First-principles data

Formula & Symmetry & Case & Theory & Remark & Result \\
\hline
VS$_{2}$ & - & two-dimensional (2D) nanosheet, with the lattice vectors of VSe$_{2}$ & PBEsol & - & near-E$_{F}$ spin polarization 2.00 % \\
tetragonal Sr$_{2}$ZrRuO$_{6}$ & I4/m, tetragonal & (001) biaxial strain, ε$_{∥}$ = -4.5%, ε$_{⊥}$ = 0 & r2SCAN & - & near-E$_{F}$ spin polarization -100 %; largest atomic spin magnetic moment 1.438 μ_B; mean in-plane stress (negative in compression) -21.66 GPa \\
Co3PdPt2 & P3m1 & on the lattice of Co3PdNi2 & PBEsol & - & near-E$_{F}$ spin polarization -48.79 %; largest atomic spin magnetic moment 1.854 μ_B \\
tetragonal GdCuAs$_{2}$ & P4/nmm, tetragonal & - & PBE & doubtful & near-E$_{F}$ spin polarization -0.05 % \\
rhombohedral K$_{3}$NaCuCl$_{6}$ & R-3m, rhombohedral & - & SCAN & doubtful: the average over energy may be far from the value at the Fermi level itself, and can even change the other way & near-E$_{F}$ spin polarization -98.09 % \\
tetragonal LiMg$_{6}$MnO$_{8}$ & P4/mmm, tetragonal & - & PBE & doubtful: the average over energy may be far from the value at the Fermi level itself, and can even change the other way & near-E$_{F}$ spin polarization 80.57 % \\
CrNb$_{2}$S$_{6}$ & - & two-dimensional (2D) nanosheet & PBE & - & near-E$_{F}$ spin polarization -24.03 %; largest atomic spin magnetic moment 2.566 μ_B \\
cubic Ru$_{5}$Rh$_{3}$ & Im-3m, cubic & - & PBEsol & - & near-E$_{F}$ spin polarization -5.59 %; largest atomic spin magnetic moment 0.489 μ_B \\
orthorhombic Au$_{2}$TiCO & Amm2, orthorhombic & - & PBEsol & - & near-E$_{F}$ spin polarization 0.26 %; largest atomic spin magnetic moment 0.119 μ_B \\
tetragonal Ca$_{2}$TiVO$_{6}$ & P4/mmm, tetragonal & at 3 GPa & r2SCAN & - & near-E$_{F}$ spin polarization 99.13 % \\
Pb2HfRuO6 & P4/mmm & at 9 GPa & PBE & doubtful & near-E$_{F}$ spin polarization -8.00 % \\
orthorhombic CoCdO$_{3}$ & Pnma, orthorhombic & - & PBE & doubtful: differences from other cells or methods may come from unequal k-meshes, smearings or other settings & near-E$_{F}$ spin polarization -50.59 % \\
CoO2 & - & sheet, +3.2% uniaxial strain in its plane, at right angles to a shortest lattice vector, other dimensions held & LDA & doubtful: the smearing may have much effect on the result & near-E$_{F}$ spin polarization -55.94 %; largest atomic spin magnetic moment 0.665 μ_B \\
V$_{3}$SSe$_{2}$Te$_{3}$ & - & two-dimensional (2D) nanosheet, with the lattice vectors of Pt$_{3}$SSe$_{2}$Te$_{3}$ & PBEsol & - & near-E$_{F}$ spin polarization 78.10 %; largest atomic spin magnetic moment 1.481 μ_B \\
hexagonal W$_{3}$VS$_{8}$ & P-6m2, hexagonal & under biaxial strain of -0.75% in the (0001) plane & LDA & doubtful: the run may have ended in a false, metastable or unconverged electronic or spin state & near-E$_{F}$ spin polarization -2.42 %; largest atomic spin magnetic moment 0.116 μ_B \\
trigonal CdCuO$_{2}$ & P3m1, trigonal & [0001] axis strained uniaxially by +2.4% & PBEsol & - & near-E$_{F}$ spin polarization -29.44 %; strain energy E$_{s}$ 2.485 meV atom⁻¹; uniaxial stress (+ tensile, − compressive) 2.542 GPa \\
CuMoN2 & P63/mmc & - & PBEsol & - & near-E$_{F}$ spin polarization -45.17 %; largest atomic spin magnetic moment 0.339 μ_B \\
TaCoAl2 & P4/mmm & - & PBEsol & doubtful & near-E$_{F}$ spin polarization -14.82 %; largest atomic spin magnetic moment 0.279 μ_B \\
Pt4GeV & P-6m2 & -2.4% biaxial strain in the (0001) plane & r2SCAN & - & near-E$_{F}$ spin polarization 53.28 %; largest atomic spin magnetic moment 1.515 μ_B; strain energy E$_{s}$ 23.12 meV atom⁻¹; mean in-plane stress (negative in compression) -10.09 GPa \\
tetragonal La2 O6 Ru1 Sc1 & No. 123 & - & r2SCAN & doubtful & near-E$_{F}$ spin polarization -94.60 %; largest atomic spin magnetic moment 0.786 μ_B \\
cubic Mg$_{2}$VO$_{4}$ & Fd-3m, cubic & ferromagnetically ordered & PBEsol & - & near-E$_{F}$ spin polarization 99.86 %; largest atomic spin magnetic moment 0.943 μ_B \\
orthorhombic Fe$_{3}$Co$_{7}$ & Amm2, orthorhombic & under biaxial strain of -1% in the (001) plane & PBEsol & doubtful & near-E$_{F}$ spin polarization -24.26 %; strain energy E$_{s}$ 2.523 meV atom⁻¹ \\
tetragonal YBaCuFeO$_{5}$ & P4mm, tetragonal & under biaxial strain of -0.5% in the (001) plane & PBE & doubtful & near-E$_{F}$ spin polarization -11.49 %; mean in-plane stress (negative in compression) -1.626 GPa \\
orthorhombic ordered Hf$_{0.5}$Ti$_{0.5}$VO$_{4}$ & Cmm2, orthorhombic & [100] axis strained uniaxially by -1.2% & PBE & doubtful: the average over energy may be far from the value at the Fermi level itself, and can even change the other way & near-E$_{F}$ spin polarization 94.49 % \\